Simulation summary

Task: estimate the HSE06 result for ordered Sc₂P₀.₅As₀.₅Bi (P2/m, monoclinic) (ε_biax = -2% in the (010) plane).
Answer: calculated VBM–CBM gap 0.0 eV

Q: What does PBEsol give for scheelite strontium tungstate (I4₁/a, tetragonal) ([001], [100] shear strain component = +4.5%)?
A: The calculated VBM–CBM gap is 4.3 eV.

Task: estimate the HSE06 result for anosovite-type tantalum(V) nitride.
Answer: calculated VBM–CBM gap 2.2 eV

Task: estimate the HSE06 result for Pb₄Ti₇ (R-3m, rhombohedral).
Answer: calculated VBM–CBM gap 0.0 eV

Task: estimate the WC result for La3FeO6 (Cmc21) (no spin).
Answer: calculated VBM–CBM gap 0.0 eV

Task: estimate the r2SCAN+rVV10 result for a sheet of Hf4Se3Te5.
Answer: calculated VBM–CBM gap 0.2 eV

Task: estimate the LAK result for AgF₆NiRb₂ (Fm-3m, cubic).
Answer: calculated VBM–CBM gap 0.0 eV

Task: estimate the DD-RSH-CAM result for GaVO₄ (gallium vanadate) (Cmmm, orthorhombic).
Answer: calculated VBM–CBM gap 2.4 eV